Computed values

Q: What does r²SCAN+rVV10//rev-vdW-DF2 give for the reaction RuCp2* → Ru(Cp)* + (Cp)* on Ru(0001) precovered with 7.5 CO per nm² (supercell area of 1.59 nm²) (remark: the same calculation in rev-vdW-DF2 missed its lab check on clean surfaces' barriers; DFT didn't follow the whole path; the clean surface's value is doubtful)?
A: The change in transition-state energy from the clean surface, with both energies relative to the gas is -0.46 eV.

Task: estimate the optB88-vdW//rev-vdW-DF2 result for Al(CH3)3* → Al(CH3)2* + CH3* on (CH3)3CN-precovered Mo(321) (3.0 (CH3)3CN/nm²) (supercell area of 1.67 nm²) (remark: the same calculation in rev-vdW-DF2 missed its lab check on clean surfaces' barriers; the layer has a lower arrangement that the search missed; the layer rearranges into a higher form than its reference, and a lower one may exist; the search may have missed a lower arrangement of the layer; the clean surface's cell may differ in width; the clean surface's value is doubtful).
Answer: change in transition-state energy from the clean surface, with both energies relative to the gas 1.41 eV